Task: estimate the PET-MAD-S 1.6 (machine-learned potential) result for orthorhombic YNi2B2 (#70) (under uniaxial strain of +1% in the [001] direction) (remark: doubtful: it relaxed to a cell whose proportions differ from the given one's by over 8%).
Answer: energy difference ΔE with respect to the unstrained lattice 0.272 meV/atom and uniaxial stress (+ tensile, − compressive) 0.534 GPa

Task: estimate the MACE-MPA-0 (machine-learned potential) result for orthorhombic Ba3Ga2Ge2 (#71) (+2.4% equibiaxial strain in (001)).
Answer: energy difference ΔE with respect to the unstrained lattice 7.123 meV/atom and avg. in-plane stress (+ = tension) 1.468 GPa

Q: What does vdW-DF3-opt1 give for BeCaO2 (I-42d) (+1% biaxial strain in the (001) plane)?
A: The energy difference ΔE with respect to the unstrained lattice is 1.561 meV/atom and the avg. in-plane stress (+ = tension) is 2.644 GPa.

Task: estimate the EAM (force field) result for orthorhombic Fe7Ni (#47) (-1.5% equibiaxial strain in (001)).
Answer: energy difference ΔE with respect to the unstrained lattice 6.541 meV/atom and avg. in-plane stress (+ = tension) -6.258 GPa

Q: What does rigid-ion Morse (force field) give for delafossite copper aluminum oxide (#166) (under uniaxial strain of +1% in the [0001] direction)?
A: The energy difference ΔE with respect to the unstrained lattice is 2.311 meV/atom and the uniaxial stress (+ tensile, − compressive) is 7.338 GPa.

Q: What does ADP (force field) give for Ta7Cu6 (R-3m) (+0.5% biaxial strain in the (0001) plane)?
A: The energy difference ΔE with respect to the unstrained lattice is 0.647 meV/atom and the avg. in-plane stress (+ = tension) is 1.332 GPa.

Q: What does MACE-MPA-0 (machine-learned potential) give for tetragonal TiNi5Cu2 (#139) (+1.6% equibiaxial strain in (001))?
A: The energy difference ΔE with respect to the unstrained lattice is 3.156 meV/atom and the avg. in-plane stress (+ = tension) is 2.677 GPa.

Q: What does PET-MAD-S 1.6 (machine-learned potential) give for Lu6In2O (Fm-3m) (-1% biaxial strain in the (001) plane)?
A: The energy difference ΔE with respect to the unstrained lattice is 0.843 meV/atom and the avg. in-plane stress (+ = tension) is -0.661 GPa.

Task: estimate the r2SCAN+D3(BJ) result for monoclinic C6H6IP (#11) (under uniaxial strain of -0.8% in the [010] direction).
Answer: energy difference ΔE with respect to the unstrained lattice 0.054 meV/atom and uniaxial stress (+ tensile, − compressive) -0.124 GPa

Task: estimate the MACE-MPA-0+D3(BJ) (machine-learned potential) result for As2S3 (P-1) (-1% biaxial strain in the (001) plane).
Answer: energy difference ΔE with respect to the unstrained lattice 0.850 meV/atom and avg. in-plane stress (+ = tension) -0.581 GPa

Task: estimate the HSEsol result for Sr2Cu2O5 (Pbam) (-1.2% uniaxial strain along [100]).
Answer: energy difference ΔE with respect to the unstrained lattice 0.790 meV/atom and uniaxial stress (+ tensile, − compressive) -1.790 GPa

Q: What does r²SCAN give for monoclinic Sr2W3O8 (#12) (-2.4% equibiaxial strain in (010)) (remark: doubtful)?
A: The energy difference ΔE with respect to the unstrained lattice is 15.49 meV/atom.

Q: What does GGA-PBEsol give for monoclinic In5GaAl2N2P6 (#8) (under uniaxial strain of -2% in the [001] direction)?
A: The energy difference ΔE with respect to the unstrained lattice is 2.362 meV/atom and the uniaxial stress (+ tensile, − compressive) is -1.841 GPa.

Task: estimate the PET-OMAD-S (machine-learned potential) result for tetragonal ScPt5In2 (#139) (+0.75% equibiaxial strain in (001)).
Answer: energy difference ΔE with respect to the unstrained lattice 1.160 meV/atom and avg. in-plane stress (+ = tension) 1.374 GPa

Q: What does MACE-MPA-0 (machine-learned potential) give for beta-SnS (Cmcm) (+2% biaxial strain in the (010) plane)?
A: The energy difference ΔE with respect to the unstrained lattice is 5.747 meV/atom and the avg. in-plane stress (+ = tension) is 1.778 GPa.

Task: estimate the BLYP result for Ga4BPAs4 (Imm2) (+2% biaxial strain in the (100) plane).
Answer: energy difference ΔE with respect to the unstrained lattice 7.653 meV/atom and avg. in-plane stress (+ = tension) 2.594 GPa

Task: estimate the MACE-MPA-0 (machine-learned potential) result for hexagonal manganese telluride (#194) (-1% equibiaxial strain in (0001)).
Answer: energy difference ΔE with respect to the unstrained lattice 1.093 meV/atom and avg. in-plane stress (+ = tension) -0.735 GPa

Task: estimate the SevenNet-l3i5+D3(BJ) (machine-learned potential) result for rhombohedral ordered In0.4Al0.6P (#160) (+1.5% equibiaxial strain in (10-10)).
Answer: energy difference ΔE with respect to the unstrained lattice 4.293 meV/atom and avg. in-plane stress (+ = tension) 2.062 GPa

Q: What does rigid-ion Morse (force field) give for rhombohedral ScCr2AlO6 (#146) (under uniaxial strain of +0.8% in the [0001] direction)?
A: The energy difference ΔE with respect to the unstrained lattice is 0.558 meV/atom and the uniaxial stress (+ tensile, − compressive) is 2.252 GPa.

Task: estimate the HSE06+D3 result for orthorhombic chlorine (#64) (under uniaxial strain of +1.5% in the [100] direction).
Answer: energy difference ΔE with respect to the unstrained lattice -0.003 meV/atom and uniaxial stress (+ tensile, − compressive) 0.102 GPa

Task: estimate the r²SCAN result for rhombohedral Na2AgTlF6 (#146) (-1% equibiaxial strain in (11-20)).
Answer: energy difference ΔE with respect to the unstrained lattice 0.705 meV/atom and avg. in-plane stress (+ = tension) -0.496 GPa

Q: What does PET-OMAD-S (machine-learned potential) give for Ti4GaC3 (P63/mmc) (+1% biaxial strain in the (0001) plane)?
A: The energy difference ΔE with respect to the unstrained lattice is 2.828 meV/atom and the avg. in-plane stress (+ = tension) is 3.839 GPa.

Q: What does vdW-DF3-opt2 give for zircon-type scandium vanadate (under uniaxial strain of -2.4% in the [001] direction)?
A: The energy difference ΔE with respect to the unstrained lattice is 5.560 meV/atom and the uniaxial stress (+ tensile, − compressive) is -6.385 GPa.

Q: What does PET-OMAD-S (machine-learned potential) give for orthorhombic nickel trialuminide (#47) (+0.8% equibiaxial strain in (001))?
A: The energy difference ΔE with respect to the unstrained lattice is 0.931 meV/atom and the avg. in-plane stress (+ = tension) is 1.352 GPa.